Calculated properties

* peroxide defect formed by hole self-trapping (charge state +2) in a-InGaZnO₄ (cooling rate 270 K/ps), residing within a few Å of oxygen at the upper edge of the valence band, initially bound to zinc at 1.94, 1.99 and 2.00 Å and to indium at 2.22 Å: DFT (r2SCAN) (remark: a learned potential made the glass; not checked against measurements, and a related check on crystals missed; a single hole may be bound too weakly; one site in one model; includes a lasting rearrangement of the glass; the holes would rather be in the valence band) correlation energy U including structural relaxation -0.21 eV
* interstitial H in the Si₄O₅N₂/Si(001) interface region, interface 2, 2.5 Å deep in Si, 2 bonded Si neighbours when charged +1, 1 when charged -1: HISS (remark: one site in one model; its depth differs with its charge; the same calculation in HSE06 missed its lab check) effective electron correlation energy, U_eff, of the defect in charge state 0 -0.08 eV
* interstitial O in a non-crystalline In-Ga-Zn mixed oxide (In:Ga:Zn = 1:3:2 by moles of metal), site where the defect of charge 0 relaxes into a peroxide species, one O with Ga and Zn neighbors at 1.87 and 2.07 Å, its partner with In neighbors at 2.19 and 2.25 Å: HISS (remark: a learned potential made the glass; not checked against measurements, and a related check on crystals missed; a single hole may be bound too weakly; one site in one model) correlation energy U including structural relaxation -1.50 eV
* nitrogen incorporated in place of oxygen in an amorphous In-Zn-O network (In-to-Zn ratio of 5 to 1), O site, d(In–O) = 2.09, 2.10, 2.16 Å in the defect-free cell: DFT (r2SCAN) (remark: a learned potential made the glass; not checked against measurements, and a related check on crystals missed; a single hole may be bound too weakly; one site in one model; may include the glass's own relaxation) correlation energy U including structural relaxation -0.60 eV
* O vacancy near the nitrided SiO₂/4H-SiC interface (polar faces), in amorphous SiO₂, 4.6 Å from interface 1 (nitrided SiO₂ on Si-face 4H-SiC(0001)), site bonded to 2 Si: HISS (remark: one site in one model; the same calculation in HSE06 missed its lab check) effective electron correlation energy, U_eff, of the defect in charge state +1 -0.87 eV, effective electron correlation energy, U_eff, of the defect in charge state 0 4.74 eV
* structural model 4 of the Si(001)/SiO₂ interface, Si dangling bond (backed by three Si, a centre of the Pb family) near the interface, Si side of interface 1, d = 1.3 Å: hybrid DFT (HSE06) (remark: one site in one model; this method failed its lab check) effective electron correlation energy, U_eff, of the defect in charge state 0 1.15 eV
* N vacancy close to the interface between SiO₂ and the underlying Si₃N₄, a-Si₃N₄ side, 3.1 Å from interface 1, site with 3 Si nearest neighbors: TASK (remark: one site in one model; the same calculation in HSE06 missed its lab check) effective electron correlation energy, U_eff, of the defect in charge state +2 -0.50 eV, effective electron correlation energy, U_eff, of the defect in charge state +1 1.84 eV, effective electron correlation energy, U_eff, of the defect in charge state 0 0.92 eV
* N on O's site in amorphous In-Ga-Zn oxide (In:Ga:Zn = 1:1:4), at an O site originally bonded to Zn at 1.97 Å, Zn at 1.97 Å, In at 2.08 Å, In at 2.48 Å: DFT (r2SCAN) (remark: a learned potential made the glass; not checked against measurements, and a related check on crystals missed; a single hole may be bound too weakly; one site in one model) correlation energy U including structural relaxation -0.14 eV
* interstitial O₂ in an amorphous In–Ga–Zn oxide with atomic ratio In:Ga:Zn = 4:2:3, next to a void, where at charge 0 it settles as molecular O₂ in the triplet state, one O lacking metal bonds and the other forming a 2.59 Å bond to In: hybrid DFT (HSE06) (remark: a learned potential made the glass; not checked against measurements, and a related check on crystals missed; one site in one model; includes a lasting rearrangement of the glass) correlation energy U including structural relaxation 0.49 eV
* N_O defect in a-In-Ga-Zn-O with a cation ratio of In:Ga:Zn = 10:1:1, mean of the values at the individual sites: HISS (remark: a learned potential made the glass; not checked against measurements, and a related check on crystals missed; a single hole may be bound too weakly) correlation energy U including structural relaxation 0.30 eV
* near-interface Si vacancy in a pseudomorphic Si₀.₅Ge₀.₅/Si(001) heterostructure, 7.7 angstroms inside the Si₀.₅Ge₀.₅ from interface 1, at a site with 2 Ge and 2 Si bonds: TASK (remark: one site in one model; the same calculation in HSE06 missed its lab check) effective electron correlation energy, U_eff, of the defect in charge state -1 0.28 eV
* interstitial O in amorphous In-Ga oxide (In:Ga = 2:1), at a site where it rests at charge 0 as a peroxide ion, with O bonded to In at 2.14 Å, In at 2.15 Å, and O bonded to In at 2.27 Å, In at 2.28 Å, In at 2.63 Å: HISS (remark: a learned potential made the glass; not checked against measurements, and a related check on crystals missed; a single hole may be bound too weakly; one site in one model; includes a lasting rearrangement of the glass; a lower form of another sort isn't counted) correlation energy U including structural relaxation -1.83 eV
* molecule of O₂ occupying an interstice in an amorphous oxide of In and Ga in the atomic ratio 1:2, void-adjacent site where it sits as triplet O₂ in charge state 0, neither O bonded to a metal: DFT (r2SCAN) (remark: a learned potential made the glass; not checked against measurements, and a related check on crystals missed; one site in one model; includes a lasting rearrangement of the glass) correlation energy U including structural relaxation 0.12 eV
* nitrogen incorporated in place of oxygen in an amorphous In-Zn-O network (In-to-Zn ratio of 1 to 3), at the oxygen site bound to zinc at 1.99 and 2.02 Å and to indium at 2.13 and 2.30 Å prior to defect formation: HISS (remark: a learned potential made the glass; not checked against measurements, and a related check on crystals missed; a single hole may be bound too weakly; one site in one model) correlation energy U including structural relaxation 0.12 eV
* an O vacancy near the interface of amorphous SiO2 on amorphous InGaZnO4 (model 2), 3.2 Å into the amorphous InGaZnO4 from interface 1, at a site bonded to 2 Ga + 1 Zn: HISS (remark: one site in one model; a nearby site is lower; a lower state of another sort isn't counted; not converged with the cell's size; a lower structure may be missing; the same calculation in HSE06 missed its lab check) effective electron correlation energy, U_eff, of the defect in charge state +1 -0.18 eV
* interstitial H in the Si₃N₄/Si(001) interface region, interface 1, 1.0 Å deep in Si, 1 bonded N neighbours when charged +1, 1 bonded Si when charged -1: hybrid DFT (HSE06) (remark: one site in one model; this method missed its lab check) effective electron correlation energy, U_eff, of the defect in charge state 0 -0.65 eV